We ran PBE0-D3(BJ)//ωB97X-D3(BJ) on the gas-phase DEA pathway of Sc(OH)3 with Sc(OH)2⁻ as the ionic fragment and OH as the neutral fragment (remark: not checked against measurements) and found that its thermodynamic energy threshold E_thr at 0 K is 4.71 eV.
We ran ωB97M-V//ωB97X-D3(BJ) on the gas-phase dissociative ionization e⁻ + MoCl → Mo⁺ + Cl + 2 e⁻ (remark: not checked against measurements) and found that its thermodynamic energy threshold E_thr at 0 K is 10.76 eV.
We ran CCSD(T)//ωB97X-D3(BJ) on the gas-phase dissociative electron attachment e⁻ + InCl2(OEt) → InCl(OEt) + Cl⁻ (remark: not checked against measurements) and found that its thermodynamic energy threshold E_thr at 0 K is 0.22 eV.
When the dissociation of an isolated CoH2F molecule into CoHF and H⁻ upon capture of a free electron is calculated with r2SCAN-D4//ωB97X-D3(BJ) (remark: not checked against measurements; a ground state's spin is unsure; a species has a lower, rearranged form), the thermodynamic energy threshold E_thr at 0 K is 0.42 eV.
When the CHF2 + I⁺ + 2e⁻ channel in the electron ionization of gas-phase CHF2I is calculated with PBE0-D3(BJ)//ωB97X-D3(BJ), the thermodynamic energy threshold E_thr at 0 K is 12.56 eV.
When the gas-phase dissociative ionization e⁻ + AlMe2F → AlMe2 + F⁺ + 2 e⁻ is calculated with CCSD(T)//ωB97X-D3(BJ) (remark: not checked against measurements), the thermodynamic energy threshold E_thr at 0 K is 24.29 eV.
We ran r2SCAN-D4//ωB97X-D3(BJ) on the gas-phase dissociative electron attachment e⁻ + TaF(OH) → Ta(OH)⁻ + F (remark: not checked against measurements; a ground state's spin is unsure) and found that its thermodynamic energy threshold E_thr at 0 K is 6.38 eV.
When the gas-phase dissociative ionization e⁻ + AlH2(OH2) → AlH(OH2)⁺ + H + 2 e⁻ is calculated with r2SCAN-D4//ωB97X-D3(BJ) (remark: not checked against measurements), the thermodynamic energy threshold E_thr at 0 K is 9.13 eV.
When the gas-phase electron-impact dissociative ionization Bi(OH) + e⁻ → Bi⁺ + OH + 2e⁻ is calculated with CCSD(T)//ωB97X-D3(BJ) (remark: not checked against measurements; an atom's spin-orbit lowering may be too small), the thermodynamic energy threshold E_thr at 0 K is 9.98 eV.
When RuCl2⁺ formation from gas-phase RuOCl2 (e⁻ + RuOCl2 → RuCl2⁺ + O + 2e⁻) is calculated with CCSD(T)//ωB97X-D3(BJ) (remark: not checked against measurements; some of this molecule's thresholds have a large triples correction; a ground state's spin is unsure; spin-contaminated), the thermodynamic energy threshold E_thr at 0 K is 14.15 eV.
We ran ωB97M-V//ωB97X-D3(BJ) on the gas-phase dissociative electron attachment e⁻ + SiMe(NH2) → Si(NH2)⁻ + CH3 (remark: not checked against measurements; a ground state's spin is unsure) and found that its thermodynamic energy threshold E_thr at 0 K is 3.25 eV.
We ran ωB97M-V//ωB97X-D3(BJ) on gas-phase negative ion formation via e⁻ + TeF2 → TeF⁻ + F (remark: not checked against measurements) and found that its thermodynamic energy threshold E_thr at 0 K is 1.50 eV.
When dissociative attachment of a free electron to an isolated SCl molecule producing S and Cl⁻ is calculated with ωB97M-V//ωB97X-D3(BJ) (remark: not checked against measurements), the thermodynamic energy threshold E_thr at 0 K is -0.57 eV.
We ran B2GP-PLYP-D3(BJ)//ωB97X-D3(BJ) on the gas-phase electron-impact dissociative ionization W(CO)3 + e⁻ → CO⁺ + W(CO)2 + 2e⁻ (remark: not checked against measurements) and found that its thermodynamic energy threshold E_thr at 0 K is 17.05 eV.
When the gas-phase dissociative ionization e⁻ + SiBr(OMe)2 → SiBr(OMe)⁺ + OCH3 + 2 e⁻ is calculated with PBE0-D3(BJ)//ωB97X-D3(BJ) (remark: not checked against measurements), the thermodynamic energy threshold E_thr at 0 K is 11.67 eV.
We ran r2SCAN-D4//ωB97X-D3(BJ) on the gas-phase dissociative electron attachment e⁻ + RhCp(CO)(SMe2) → RhCp(SMe2)⁻ + CO (remark: not checked against measurements) and found that its thermodynamic energy threshold E_thr at 0 K is 1.89 eV.
We ran B2GP-PLYP-D3(BJ)//ωB97X-D3(BJ) on the gas-phase dissociative ionization e⁻ + Co(MeCp)(CO)2 → Co(MeCp)(CO) + CO⁺ + 2 e⁻ (remark: not checked against measurements; the double hybrid and the other functionals disagree; spin-contaminated) and found that its thermodynamic energy threshold E_thr at 0 K is 16.72 eV.
When the electron-impact fragmentation of CH3Br gas into the cation CH2Br⁺ and the atomic anion H⁻ is calculated with ωB97M-V//ωB97X-D3(BJ) (remark: not checked against measurements), the thermodynamic energy threshold E_thr at 0 K is 12.06 eV.
When the gas-phase dissociative electron attachment e⁻ + Ru(acac)2(CO) → Ru(acac)2⁻ + CO (acac: acetylacetonato) is calculated with B2GP-PLYP-D3(BJ)//ωB97X-D3(BJ) (remark: not checked against measurements), the thermodynamic energy threshold E_thr at 0 K is 0.66 eV.
When the gas-phase dissociative ionization e⁻ + HfMe → Hf + CH3⁺ + 2 e⁻ is calculated with B2GP-PLYP-D3(BJ)//ωB97X-D3(BJ) (remark: not checked against measurements; an atom's spin-orbit lowering may be too small), the thermodynamic energy threshold E_thr at 0 K is 12.71 eV.
When the gas-phase dissociative ionization e⁻ + SiH2(nBu) → SiH2 + nBu⁺ (rearranged) + 2 e⁻ is calculated with CCSD(T)//ωB97X-D3(BJ) (remark: not checked against measurements), the thermodynamic energy threshold E_thr at 0 K is 9.73 eV.
We ran ωB97M-V//ωB97X-D3(BJ) on the gas-phase dissociative ionization e⁻ + GaH2(NEtMe) → GaH(NEtMe)⁺ + H + 2 e⁻ (remark: not checked against measurements) and found that its thermodynamic energy threshold E_thr at 0 K is 9.73 eV.
We ran PBE0-D3(BJ)//ωB97X-D3(BJ) on the gas-phase ion-pair formation e⁻ + iPr-fmd → CH3CHNCHNCH(CH3)2⁺ + CH3⁻ + e⁻ (parent molecule: the neutral radical of the N,N'-diisopropylformamidinato ligand) (remark: not checked against measurements) and found that its thermodynamic energy threshold E_thr at 0 K is 9.47 eV.
When the gas-phase dissociative electron attachment e⁻ + SiCpF3 → SiCpF2⁻ (rearranged) + F is calculated with r2SCAN-D4//ωB97X-D3(BJ) (remark: not checked against measurements), the thermodynamic energy threshold E_thr at 0 K is 4.75 eV.
We ran r2SCAN-D4//ωB97X-D3(BJ) on the electron-impact fragmentation of GeBrI2 gas into the cation GeBrI⁺ and the atomic anion I⁻ (remark: not checked against measurements) and found that its thermodynamic energy threshold E_thr at 0 K is 7.28 eV.
When the gas-phase dissociative electron attachment e⁻ + CH2OMe → HCHO + CH3⁻ (parent molecule: methoxymethyl radical) is calculated with r2SCAN-D4//ωB97X-D3(BJ) (remark: not checked against measurements), the thermodynamic energy threshold E_thr at 0 K is 0.53 eV.
We ran B2GP-PLYP-D3(BJ)//ωB97X-D3(BJ) on the gas-phase dissociative electron attachment e⁻ + SeH(tBu) → Se(tBu)⁻ + H (remark: not checked against measurements) and found that its thermodynamic energy threshold E_thr at 0 K is 1.29 eV.
When gas-phase negative ion formation via e⁻ + SbCl2Br → SbClBr⁻ + Cl is calculated with PBE0-D3(BJ)//ωB97X-D3(BJ) (remark: not checked against measurements; a ground state's spin is unsure), the thermodynamic energy threshold E_thr at 0 K is 1.42 eV.
When the electron-impact fragmentation of AlHCl gas into the cation AlCl⁺ and the atomic anion H⁻ is calculated with CCSD(T)//ωB97X-D3(BJ) (remark: not checked against measurements), the thermodynamic energy threshold E_thr at 0 K is 10.01 eV.
We ran r2SCAN-D4//ωB97X-D3(BJ) on the gas-phase ion-pair formation e⁻ + AlMe2(OtBu) → AlMe2⁺ + OtBu⁻ + e⁻ (remark: not checked against measurements) and found that its thermodynamic energy threshold E_thr at 0 K is 9.36 eV.
When gas-phase negative ion formation via e⁻ + SnCl3(OCH2CF3) → SnCl2(OCH2CF3)⁻ + Cl is calculated with B2GP-PLYP-D3(BJ)//ωB97X-D3(BJ) (remark: not checked against measurements), the thermodynamic energy threshold E_thr at 0 K is -0.73 eV.
When the gas-phase electron-impact dissociative ionization PtBr2(CO) + e⁻ → CO⁺ + PtBr2 + 2e⁻ is calculated with ωB97M-V//ωB97X-D3(BJ) (remark: not checked against measurements), the thermodynamic energy threshold E_thr at 0 K is 15.75 eV.